Calculated properties

SnS (space group Pnma) (+2% uniaxial strain along [001]) was studied in SevenNet-l3i5 (machine-learned potential), where its lowest Γ-point phonon frequency excluding acoustic modes (imaginary reported as negative) equals 26.26 cm⁻¹.
Within rev-vdW-DF2, anatase TiO2 (space group I41/amd) is found to have a lowest Γ-point phonon frequency excluding acoustic modes (imaginary reported as negative) of 127.3 cm⁻¹.
hcp Ni (space group P63/mmc) was studied in r2SCAN, where its lowest Γ-point phonon frequency excluding acoustic modes (imaginary reported as negative) equals 110.4 cm⁻¹.
Within PET-OMAD-S (machine-learned potential), B11 CuTi is found to have a lowest Γ-point phonon frequency excluding acoustic modes (imaginary reported as negative) of 176.2 cm⁻¹.
monoclinic Ga3Y4BN8 (space group Pm) was studied in PET-OMat-S (machine-learned potential), where its lowest Γ-point phonon frequency excluding acoustic modes (imaginary reported as negative) equals 29.66 cm⁻¹.
ZnSnO2 (space group P4/nmm) was studied in rev-vdW-DF2, where its lowest Γ-point phonon frequency excluding acoustic modes (imaginary reported as negative) equals -129.1 cm⁻¹.
cubic CdAgMg2 (space group Fm-3m) (at p = 8 GPa) was studied in PET-MAD-S 1.6 (machine-learned potential), where its lowest Γ-point phonon frequency excluding acoustic modes (imaginary reported as negative) equals 108.7 cm⁻¹.
Within vdW-DF-C09, 1T-NbTe2 (space group P-3m1) (+3% biaxial strain in (0001), no Poisson relaxation) is found to have a lowest Γ-point phonon frequency excluding acoustic modes (imaginary reported as negative) of 106.0 cm⁻¹.
Within LDA, CdI2-type HfS2 is found to have a lowest Γ-point phonon frequency excluding acoustic modes (imaginary reported as negative) of 152.5 cm⁻¹.
cubic Li3Bi (space group Fm-3m) was studied in PBE, where its lowest Γ-point phonon frequency excluding acoustic modes (imaginary reported as negative) equals 156.1 cm⁻¹.
Within PET-OMat-S (machine-learned potential), rhombohedral NbHfGe2 (space group R-3m) is found to have a lowest Γ-point phonon frequency excluding acoustic modes (imaginary reported as negative) of 116.0 cm⁻¹.
trigonal CdMg2PAs (space group P3m1) (under biaxial strain of +1.2% in the (0001) plane) was studied in SevenNet-l3i5 (machine-learned potential), where its lowest Γ-point phonon frequency excluding acoustic modes (imaginary reported as negative) equals 71.93 cm⁻¹.
BaAl2ZrO6 (space group P4/mmm) was studied in PBEsol, where its lowest Γ-point phonon frequency excluding acoustic modes (imaginary reported as negative) equals -254.7 cm⁻¹.
MoRu (space group P-6m2) (-1.2% biaxial strain in the (0001) plane) was studied in PBE, where its lowest Γ-point phonon frequency excluding acoustic modes (imaginary reported as negative) equals 135.4 cm⁻¹.
Al2NP (space group R3m) (+0.5% uniaxial strain along [1-100]) was studied in PET-OMAD-S (machine-learned potential), where its lowest Γ-point phonon frequency excluding acoustic modes (imaginary reported as negative) equals 156.6 cm⁻¹.
trigonal Te (space group P3121) (ε = +2% along [11-20], all other strain components zero) was studied in PBE+D3, where its lowest Γ-point phonon frequency excluding acoustic modes (imaginary reported as negative) equals 77.84 cm⁻¹.
Within SevenNet-l3i5 (machine-learned potential), LiHg3O2 (space group R-3m) is found to have a lowest Γ-point phonon frequency excluding acoustic modes (imaginary reported as negative) of -321.2 cm⁻¹.
CdCl2-type NiCl2 (space group R-3m) (+2% biaxial strain in the (0001) plane, other dimensions held) was studied in r2SCAN+rVV10, where its lowest Γ-point phonon frequency excluding acoustic modes (imaginary reported as negative) equals 171.5 cm⁻¹.
Within MACE-MPA-0 (machine-learned potential), PtNi3Ge4 (space group Pm) is found to have a lowest Γ-point phonon frequency excluding acoustic modes (imaginary reported as negative) of 74.47 cm⁻¹.
Within optB88-vdW, WC-type VN (space group P-6m2) is found to have a lowest Γ-point phonon frequency excluding acoustic modes (imaginary reported as negative) of 534.4 cm⁻¹.
Experiment gives unstrained La2O3 (P-3m1) an electronic permittivity of 4 (from refractive index squared) and a refractive index of 2. A-La2O3 (under biaxial strain of +1.5% in the (0001) plane) was studied in PBEsol, where its lowest Γ-point phonon frequency excluding acoustic modes (imaginary reported as negative) equals 104.0 cm⁻¹, its ⟨ε∞⟩ equals 4.896, its mean long-wavelength refractive index equals 2.213 and its extraordinary minus ordinary refractive index equals -0.001.
3C-GeC (under uniaxial strain of +2.4% in the [111] direction) was studied in r2SCAN, where its lowest Γ-point phonon frequency excluding acoustic modes (imaginary reported as negative) equals 637.8 cm⁻¹, its ⟨ε∞⟩ equals 7.697, its mean long-wavelength refractive index equals 2.774 and its extraordinary minus ordinary refractive index equals 0.079.
Within PET-OMat-S (machine-learned potential), tetragonal Al3AgNi3Fe (space group P4mm) is found to have a lowest Γ-point phonon frequency excluding acoustic modes (imaginary reported as negative) of 95.17 cm⁻¹.
rhombohedral ScSbSe2Te (space group R3m) was studied in LDA, where its lowest Γ-point phonon frequency excluding acoustic modes (imaginary reported as negative) equals 53.01 cm⁻¹.